At the r2SCAN level, La3Bi3O11 (space group Pn-3, No. 201) shows a net magnetic moment of 0.00 μB/atom.

At the r2SCAN+U level, CaLaFeSbO6 (space group P1, No. 1) shows a net magnetic moment of 0.00 μB/atom.

According to r2SCAN+rVV10, Ga5As3S3 (space group Pmm2, No. 25) has a net magnetic moment of 0.00 μB/atom.

According to r2SCAN, Sc3Mg4Al (space group I4/mmm, No. 139) (remark: the magnetic order is undecided) has a net magnetic moment of 0.00 μB/atom.

At the r2SCAN level, Ti6IrGa (space group Pm-3, No. 200) shows a net magnetic moment of 0.46 μB/atom.

According to r2SCAN, CePd2Al3 (space group P6/mmm, No. 191) has a net magnetic moment of 0.00 μB/atom.

According to r2SCAN, Mg2Pd3Au (space group Cmmm) has a net magnetic moment of 0.00 μB/atom.

At the r2SCAN level, CaRh2B2 (space group Fddd) shows a net magnetic moment of 0.00 μB/atom.

At the r2SCAN+rVV10 level, V2MoO8 (space group Cmm2, No. 35) shows a net magnetic moment of 0.00 μB/atom.

At the r2SCAN+rVV10 level, Sr3LaNb3O12 (space group R3, No. 146) shows a net magnetic moment of 0.00 μB/atom.

At the r2SCAN+rVV10 level, trirutile ZnTa2O6 shows a net magnetic moment of 0.00 μB/atom.

According to r2SCAN+rVV10, Ba2YCu3O7 (space group Pmmm) has a net magnetic moment of 0.00 μB/atom.

At the r2SCAN level, rocksalt YTe (space group Fm-3m, No. 225) shows a net magnetic moment of 0.00 μB/atom.

At the r2SCAN level, LaRh6Si4 (space group P-6m2, No. 187) shows a net magnetic moment of 0.00 μB/atom.

At the HSEsol level, Rb2Te5 (space group C2/m, No. 12) shows a net magnetic moment of 0.00 μB/atom.

At the r2SCAN level, Rb2C2O4 (space group Pbam, No. 55) shows a net magnetic moment of 0.00 μB/atom.